Compound; System; Method; Remark; ΔE relative to the polar Pca2_1 film [meV per formula unit]
Sn-doped tetragonal Hf0.5Zr0.5O2 (P42/nmc) with 6.25% of the cation sites substituted; epitaxial constraint: polar phase (001), biaxial strain 0%, orientation of lowest energy for this phase, 1 SQS, Hf15Zr15Sn2O64; DFT-r2SCAN; the same calculation in r2SCAN+rVV10 missed its lab check; 52.2
charge-compensated La-doped tetragonal ZrO2 (P42/nmc) with La on 6.25% of cation sites and vacancies on 1.56% of O sites; epitaxial constraint: polar phase (111), biaxial strain -2%, orientation of lowest energy for this phase, 1 SQS, Zr30La2O63; DFT-PBEsol; the same calculation in r2SCAN+rVV10 missed its lab check; -24.2